## HF-modified α-Al2O3(1-102) (6.6 molecules/nm² adsorbed on the bare surface), 1.22 nm² slab cell
r2SCAN+rVV10 results
remark: from a provisional projection
bond-averaged F-Al ICOHP for added F atoms with Al coordination number 1: -7.33 eV
avg. F-Al bond order from ICOBI, added F on 1 Al: 0.55